- atomic H on the N-terminated ε-TaN(10-11) surface, the most weakly bound atom of an adsorbed layer of 9.5 H atoms/nm² (8 per cell), with the others left on the surface, most stable site: rev-vdW-DF2 frequency ν of the softest of the three localized H modes with the host held fixed 696 cm-1, median of the three hydrogen vibration frequencies in the rigid-lattice approximation 774 cm-1, frequency ν of the stiffest of the three localized H modes with the host held fixed 3266 cm-1